First-principles data

PBE run on zinc-blende InSb (F-43m), (110) surface, 11.7 Å film finished: ionization potential = 4.52 eV [measured: ionisation energy 4.84 eV (single crystal, (110) face, 1x1 surface)]